DFT results

Pt2Fe5Pd3 (#10) was studied in SevenNet-l3i5 (machine-learned potential), where its formation energy from the elements equals -0.19 eV per atom.